Computed values

Calculations on the etch step HCl(g) → Cl (on 1 Al) + H (on 1 O), with the surface's O-Al and O-Al parted (HCl splitting its H-Cl bond, starting over Al and O) on a-Al2O3 with 7.2 F atoms/nm² (simulation cell of 1.11 nm²) with transition-state theory on RPBE//r2SCAN+rVV10 (remark: not checked against measurements; a lower path may exist; a surface atom is also pulled from its site; one patch of a glass that a learned potential made; the surface is metastable, as it has a lower form) yield a base-10 logarithm of the reaction rate in s⁻¹ per unoccupied site, starting from the gaseous reactant at 1 Torr and 250 °C of 0.7, a base-10 logarithm of the reaction rate in s⁻¹ per unoccupied site, starting from the gaseous reactant at 1 Torr and 600 °C of 1.5, a decadic logarithm of the barrier-crossing rate constant in s⁻¹ from the adsorbed state at 25 °C of 5.6 and a decadic logarithm of the barrier-crossing rate constant in s⁻¹ from the adsorbed state at 250 °C of 8.8.